{"compound": "bare amorphous InGaZnO4", "system": "reaction AlMe2* → AlMe* + Me* (further dissociation; following AlMe3 → AlMe2* + Me*; the grafted Al is bonded to two O of the surface), slab model with a 1.16 nm² lateral cell", "method": "transition-state theory on HSE06-D3(BJ)//r²SCAN+rVV10", "remark": "not checked against measurements; one patch of a glass that a learned potential made", "log10 of the rate coefficient for crossing the barrier, in s⁻¹, at 100 °C": 8.2, "log10 of the rate coefficient for crossing the barrier, in s⁻¹, at 200 °C": 9.1, "log10 of the rate coefficient for crossing the barrier, in s⁻¹, at 300 °C": 9.8, "log10 of the rate coefficient for crossing the barrier, in s⁻¹, at 400 °C": 10.2}
{"compound": "otherwise clean Si(111)-(2×2) with adatoms", "system": "reaction H* + H* → H2(g) (recombinative desorption) at an adatom and the nearest rest atom (Si-H and Ge-H), slab model with a 1.54 nm² lateral cell", "method": "transition-state theory on r²SCAN+rVV10", "remark": "this method missed its lab check on barriers", "log10 of the rate coefficient for crossing the barrier, in s⁻¹, at 400 °C": -1.4, "log10 of the rate coefficient for crossing the barrier, in s⁻¹, at 600 °C": 2.1, "log10 of the rate coefficient for crossing the barrier, in s⁻¹, at 800 °C": 4.2, "log10 of the rate coefficient for crossing the barrier, in s⁻¹, at 1000 °C": 5.7}
{"compound": "(0001) surface of rhenium carrying 3.8 F per nm² on the terrace", "system": "etch step *ReF3 + *F → ReF4(g) (the Re is an adatom, and takes F from the terrace), periodic surface cell, 1.05 nm² in area", "method": "transition-state theory on r²SCAN+rVV10", "remark": "not checked against measurements; a structure isn't fully relaxed; the path was followed in a higher electronic state; the products lie above the transition state", "log10 k (k in s⁻¹) at 25 °C, starting from an intermediate": -0.4, "log10 k (k in s⁻¹) at 250 °C, starting from an intermediate": 5.4, "log10 k (k in s⁻¹) at 600 °C, starting from an intermediate": 8.5}
{"compound": "4H-SiC(0001) with bilayer-height steps and H termination away from the reaction site", "system": "reaction SiH3* + H* → SiH2* + H2(g) (elimination from an adsorbed fragment; the group's H leaves with the other site's H, and its Si atom bonds to that site) at two neighbouring atoms of a step's edge (C-SiH3 and C-H), slab model with a 2.62 nm² lateral cell", "method": "transition-state theory on RPBE//r²SCAN+rVV10", "remark": "not checked against measurements", "lg(k/s⁻¹), path start → TS, at 1100 °C": 2.1, "lg(k/s⁻¹), path start → TS, at 1350 °C": 3.9, "lg(k/s⁻¹), path start → TS, at 1600 °C": 5.3}
{"compound": "clean Si(001)-2x1 with its in-plane lattice constant changed by −3.0%", "system": "reaction GeH4(g) → GeH3* + H* (dissociative adsorption) at the two atoms of one dimer (bare Si and bare Si), slab model with a 2.22 nm² lateral cell", "method": "transition-state theory on HSE06-D3(BJ)//r²SCAN+rVV10", "remark": "r2SCAN+rVV10 missed its lab check on barriers", "lg(k/s⁻¹), adsorbed state → TS, at 800 °C": 10.3, "lg(k/s⁻¹), adsorbed state → TS, at 1000 °C": 10.6}
{"compound": "amorphous SiO2 surface with an OH density of 4.1 nm⁻²", "system": "etch step (*O)2SiF(OH) + HF(g) + NH3(g) → (*O)SiF2(OH) + *OH + NH3(g) (HF breaking the Si-O back bond, with NH3 as the proton's relay), Si site with initial d(Si–F) = 1.59 Å and d(Si–O) = 1.59, 1.61, 1.63 Å, 1.45 nm² supercell", "method": "transition-state theory on r²SCAN+rVV10", "remark": "this method missed its lab check on barriers; one patch of a glass that a learned potential made; one site of one small amorphous model; the products lie above the transition state; the reference surface relaxed to a lower form; the surface is metastable, as it has a lower form", "log10 of the rate coefficient in s⁻¹ for crossing the activation barrier from the adsorbed state, 25 °C": 4.1, "log10 of the rate coefficient in s⁻¹ for crossing the activation barrier from the adsorbed state, 250 °C": 7.6, "log10 of the rate coefficient in s⁻¹ for crossing the activation barrier from the adsorbed state, 600 °C": 9.5}
{"compound": "clean germanium (001) surface with a 2×1 reconstruction", "system": "reaction PH3(g) → PH2* + H* (dissociative adsorption; PH2 goes to the Ge atom and H to the P atom) at the two atoms of one dimer (bare Ge and bare P), slab model with a 2.56 nm² lateral cell", "method": "transition-state theory on rev-vdW-DF2//r²SCAN+rVV10", "remark": "r2SCAN+rVV10 missed its lab check on barriers; the adsorbed state is at another site", "lg(k/s⁻¹), adsorbed state → TS, at 300 °C": 5.1, "lg(k/s⁻¹), adsorbed state → TS, at 400 °C": 6.2, "lg(k/s⁻¹), adsorbed state → TS, at 500 °C": 7.0}
{"compound": "Ge(100)-(2×1):H with one H per dimer atom", "system": "etch step (*Ge)2(*GeH)GeF + HF(g) + NH3(g) → (*Ge)2GeF2 + *GeH2 + NH3(g) (HF breaking the Ge-Ge dimer bond, with NH3 as the proton's relay), simulation box with 1.28 nm² in-plane area", "method": "transition-state theory on r²SCAN+rVV10", "remark": "this method missed its lab check on barriers", "log₁₀[k(25 °C)/s⁻¹] for reaction from the adsorbed complex": -0.3, "log₁₀[k(250 °C)/s⁻¹] for reaction from the adsorbed complex": 5.0, "log₁₀[k(600 °C)/s⁻¹] for reaction from the adsorbed complex": 7.9}